At the transition-state theory on HSE06-D3(BJ)//r²SCAN+rVV10 level, octylphosphonic acid adsorbed on OH-terminated amorphous HfO2 (6.7 OH nm⁻²) (lateral cell area 2.39 nm², under 10 Pa of gas) (remark: not checked against measurements; one patch of a glass that a learned potential made) shows a log10 of the equilibrium site occupancy (fraction of sites) by the intact molecule at 250 °C, neglecting reactions of 0.0.
At the optB88-vdW//r²SCAN+rVV10 level, the reaction RuO4 → RuO3* + O* at a full inhibitor layer of 1-octanethiol (bound by OctSH → C8H17S* + ½ H2; 5.6 per nm²), less one molecule per cell, on bare TiN(100) surface (cell footprint 1.78 nm²) (remark: not checked against measurements; from a constrained structure, not a true saddle; the reference layer relaxed to a lower form) shows an ETS − E(separated reactants) of -4.13 eV, a barrier height measured from the adsorbed state of 1.09 eV and a shift of the transition-state energy by the inhibitor, inhibited less uninhibited surface, each at its best site of 1.94 eV.
At the HSE06-D3(BJ)//r²SCAN+rVV10 level, the reaction O-H* + CoCp(CO)2 → O-Co(CO)2* + CpH (CoCp(CO)2 = dicarbonyl(cyclopentadienyl)cobalt) at a full inhibitor layer of bis(dimethylamino)dimethylsilane (bound by SiMe2(NMe2)2 + H* → SiC4H12N* + C2H7N; 2.1 per nm²), less one molecule per cell, on amorphous SiO2 with 4.1 OH per nm² (1.45 nm² cell) (remark: not checked against measurements; one patch of a glass that a learned potential made; the reference layer relaxed to a lower form; the slab has a lower form) shows an ETS − E(separated reactants) of 1.56 eV, a barrier height measured from the adsorbed state of 2.26 eV, a shift of the transition-state energy by the inhibitor, inhibited less uninhibited surface, each at its best site of 0.52 eV, a ΔE, separated reactants → adsorbed products of 0.67 eV and a reaction energy including product desorption, relative to the separated reactants of 1.13 eV.
According to r²SCAN+rVV10, (tert-butylimido)tris(dimethylamido)tantalum adsorbed on a full inhibitor layer of butanethiol (bound by BuSH → C4H9S* + ½ H2; 6.1 per nm²), less one molecule per cell, on clean copper (111) surface (cell footprint 1.48 nm²) (remark: not checked against measurements) has an adsorption energy for molecular (undissociated) adsorption, negative if favorable of -0.66 eV.
According to r²SCAN+rVV10, the reaction Y(MeCp)3 → C18H20Y* + H* (by C-H scission; Y(MeCp)3 = tris(methylcyclopentadienyl)yttrium) at a full inhibitor layer of aniline (bound by aniline → C6H6N* + ½ H2; 2.7 per nm²), less one molecule per cell, on clean tungsten (110) surface (cell footprint 1.48 nm²) (remark: an unconfirmed saddle) has a C–H distance of the forming or breaking bond in the activated complex of 1.43 Å, a H–W distance of the forming or breaking bond in the activated complex of 1.87 Å and a C–W distance of the forming or breaking bond in the activated complex of 2.29 Å.
According to transition-state theory on rev-vdW-DF2//r²SCAN+rVV10, the reaction [C4H9S]* + Ru(EtCp)2 → EtCp* + [C4H9S]Ru(EtCp) (Ru(EtCp)2 = bis(ethylcyclopentadienyl)ruthenium) at a full inhibitor layer of butanethiol (bound by BuSH → C4H9S* + ½ H2; 5.7 per nm²), less one molecule per cell, on Ru(0001)-(2×2)-O (0.25 ML, hcp sites) (lateral cell area 1.76 nm², under 10 Pa of gas) (remark: not checked against measurements; an inhibitor lifts off the surface, over an unknown barrier; from a constrained structure, not a true saddle; the reference layer relaxed to a lower form; with estimated vibrations) has a base-10 logarithm of the unimolecular rate constant from the adsorbed state in s⁻¹ at 250 °C of -35.2.